{"compound": "Sm₂Fe₁₂P₇", "space_group": "P-6", "method": "r2SCAN meta-GGA", "atomic volume [A^3/atom]": 12.9}
{"compound": "CsZn2InCl8", "space_group": "R-3", "method": "r2SCAN+rVV10", "atomic volume [A^3/atom]": 26.0}
{"compound": "Au(BF₄)F", "space_group": "P4/n", "method": "r2SCAN meta-GGA", "atomic volume [A^3/atom]": 13.1}
{"compound": "Ag₂ZrCl₆", "space_group": "R-3", "method": "r2SCAN+rVV10", "atomic volume [A^3/atom]": 24.1}
{"compound": "TaFeNi₁₄", "space_group": "P4/mmm", "method": "r2SCAN meta-GGA", "atomic volume [A^3/atom]": 11.0}
{"compound": "Fr₄NaCd₃F₁₂", "space_group": "Im-3m", "method": "r2SCAN meta-GGA", "atomic volume [A^3/atom]": 18.4}
{"compound": "Y₆Al₃S₁₄", "space_group": "P3", "method": "r2SCAN meta-GGA", "atomic volume [A^3/atom]": 21.2}
{"compound": "Sn₃S₂Cl₂", "space_group": "C2/m", "method": "r2SCAN+rVV10", "atomic volume [A^3/atom]": 26.8}
{"compound": "ordered LaIn₂.₅Ga₀.₅", "space_group": "Amm2", "method": "r2SCAN meta-GGA", "atomic volume [A^3/atom]": 26.3}
{"compound": "Y₂Rh₂Sn₃", "space_group": "C2/m", "method": "r2SCAN meta-GGA", "atomic volume [A^3/atom]": 21.6}
{"compound": "Na6MgBr6Cl2", "space_group": "Fm-3m", "method": "r2SCAN+rVV10", "atomic volume [A^3/atom]": 25.5}
{"compound": "Ba₃Mg₇In₄", "space_group": "C2/m", "method": "r2SCAN meta-GGA", "atomic volume [A^3/atom]": 29.7}